When an interstitial H atom adjacent to an Al atom occupying a Hf lattice site in ordered Hf0.5Zr0.5O2 (space group No. 7) (polar orthorhombic phase, Hf and Zr in alternate (001) planes, charge -1, spin 1/2, about C1 symmetry, nucleus: Zr with 7 O at 2.07 to 2.25 Å, 3.54 Å from the atom with the most spin) is calculated with PBEsol on HSE06 geometries (remark: this charge is never the stable one), the ∫(ρ↑ − ρ↓) dV over the atom's Voronoi cell is 0.042 electrons.
When an interstitial Cu atom adjacent to an In atom occupying a Hf lattice site in monoclinic HfO2 (space group No. 14) (charge +1, spin 1/2, about C1 symmetry, nucleus: Hf with 7 O at 2.04 to 2.25 Å, 3.78 Å from the atom with the most spin) is calculated with DD-PBE0 on HSE06 geometries, the ∫(ρ↑ − ρ↓) dV over the atom's Voronoi cell is 0.003 electrons.
When a Mn atom occupying a Si lattice site in zinc-blende SiC (3C polytype, charge 0, spin 3/2, about Cs symmetry, nucleus: Si with 4 C at 1.85 to 1.89 Å, 3.13 Å from the atom with the most spin) is calculated with r2SCAN on HSE06 geometries, the ∫(ρ↑ − ρ↓) dV over the atom's Voronoi cell is 0.026 electrons.
When a Ga atom occupying a P lattice site in zinc-blende InP (space group No. 216) (charge 0, spin 1, about C3v symmetry, nucleus: Ga with 4 In at 2.54 to 2.69 Å, part of the defect and with the most spin) is calculated with DD-PBE0 on HSE06 geometries (remark: the ground state is unsure), the ∫(ρ↑ − ρ↓) dV over the atom's Voronoi cell is 0.589 electrons.
When an Ir atom occupying an Al lattice site in 2H-AlN (charge -2, spin 1, about C3v symmetry, nucleus: Ir with 4 N at 2.03 to 2.25 Å, part of the defect and with the most spin) is calculated with DD-PBE0 on HSE06 geometries, the ∫(ρ↑ − ρ↓) dV over the atom's Voronoi cell is 1.328 electrons.
When a Sb atom occupying a Sn lattice site adjacent to a Ga atom occupying a Sn lattice site in cassiterite (SnO2) (charge +1, spin 1/2, about Cs symmetry, nucleus: Sn with 6 O at 2.07 Å, 4.66 Å from the atom with the most spin) is calculated with r2SCAN on HSE06 geometries, the ∫(ρ↑ − ρ↓) dV over the atom's Voronoi cell is -0.001 electrons.
When an Ir atom occupying a Zr lattice site in monoclinic ZrO2 (space group No. 14) (charge -2, spin 1/2, about C1 symmetry, nucleus: Ir with 4 O at 1.93 to 2.07 Å and 1 Zr at 2.83 Å, part of the defect and with the most spin) is calculated with DD-PBE0 on HSE06 geometries (remark: this charge is never the stable one), the ∫(ρ↑ − ρ↓) dV over the atom's Voronoi cell is 0.820 electrons.